Simulation summary

CH2CNHC* on Ru(0001) was studied in RPBE//rev-vdW-DF2 (remark: the same calculation in rev-vdW-DF2 missed its lab check), where its ΔEf (vs. CH4(g), NH3(g), H2(g)) equals 4.68 eV. Within optB88-vdW//rev-vdW-DF2, Mo(N(CH3)2)2 adsorbed on Mo(110) (remark: the same calculation in rev-vdW-DF2 missed its lab check) is found to have a formation energy relative to Mo(s), CH4(g), NH3(g) and H2(g) of 1.53 eV. Within r2SCAN, substitutional N at the O site in amorphous InGaZnO4 quenched at 270 K/ps (at an O site originally bonded to Ga at 1.87 Å, Zn at 2.03 Å, Zn at 2.05 Å, In at 2.26 Å, Fermi level at the conduction band minimum, against ½N2 and ½O2) (remark: a learned potential made the glass; not checked against measurements, and a related check on crystals missed; one site in one model) is found to have an energy required to form the defect in charge state +1 of 5.24 eV and an energy required to form the defect in charge state -1 of 3.46 eV. N on O's site in amorphous In-Ga-Zn oxide (In:Ga:Zn = 4:1:1) (at an O site originally bonded to In at 2.14 Å, In at 2.18 Å, In at 2.24 Å, In at 2.40 Å, Fermi level at the conduction band minimum, against ½N2 and ½O2) was studied in HSE06 (remark: a learned potential made the glass; not checked against measurements, and a related check on crystals missed; one site in one model), where its energy required to form the defect in charge state +1 equals 5.41 eV and its energy required to form the defect in charge state -1 equals 4.22 eV. Within RPBE//rev-vdW-DF2, Ta(CH3O)N adsorbed on N-terminated ε-TaN(10-11) (remark: the same calculation in rev-vdW-DF2 missed its lab check) is found to have a formation energy w.r.t. Ta(s) + CH4(g) + H2O(g) + NH3(g) + H2(g) of -0.78 eV. Within HISS, Cl on O's site in amorphous In-Ga-Zn oxide (In:Ga:Zn = 1:4:1) (at an O site originally bonded to Ga at 1.82 Å, Zn at 1.96 Å, In at 2.08 Å, Fermi level at the conduction band minimum, against ½Cl2 and ½O2) (remark: a learned potential made the glass; not checked against measurements; one site in one model) is found to have an energy required to form the defect in charge state +1 of 2.75 eV. Within r2SCAN+rVV10//rev-vdW-DF2, cyclo[CH(Si)CHCHCHCH] adsorbed on Si-terminated tetragonal WSi2(112) (remark: the same calculation in rev-vdW-DF2 missed its lab check; some starts fell apart, so it may be short-lived) is found to have a ΔEf (vs. SiH4(g), CH4(g), H2(g)) of 5.55 eV. CH2NH2 on the Si-terminated (10-12) surface of NbSi2 was studied in r2SCAN+rVV10//rev-vdW-DF2 (remark: the same calculation in rev-vdW-DF2 missed its lab check), where its ΔEf (vs. CH4(g), NH3(g), H2(g)) equals 0.15 eV.